Calculated properties

Ti2CuGa3 (Cm)
functional: r2SCAN
electric field gradient Vzz at Cu: 0.39 ×10²¹ V/m²
EFG asymmetry parameter η at the Cu site: 0.47
absolute value of the nuclear quadrupole coupling constant of copper: 2.08 MHz
highest ν_NQR(Cu): 1.08 MHz

AgCuSn2Se4 (Fmm2)
functional: r²SCAN+rVV10
optical dielectric constant (real part, 633 nm): 5.7
ε2 at 633 nm: 4.1

C7H13NO8 (No. 4)
functional: r²SCAN+rVV10
enthalpy of formation: -0.71 eV atom⁻¹

HfTa3B4 (No. 25)
functional: r2SCAN
enthalpy of formation: -0.86 eV atom⁻¹

MnScF5 (C2/c)
functional: r²SCAN+U
remark: elastically unstable
ρ: 3.26 g/cm³

Ca2MnTiO6 (No. 14)
functional: r²SCAN+U
bulk modulus B: 194 GPa

LiBaScCl6 (No. 163)
functional: r²SCAN + spin-orbit coupling
Eg (r2SCAN+SOC): 4.56 eV

ZrVCl6 (P-31c)
functional: r²SCAN + spin-orbit coupling
local orbital moment on Zr for spin quantisation along the c axis: -0.001 μB
local orbital moment on V for spin quantisation along the c axis: -0.024 μB
orbital moment μL of Zr with magnetisation parallel to [1 −1 0]: -0.003 μB
orbital moment μL of V with magnetisation parallel to [1 −1 0]: -0.023 μB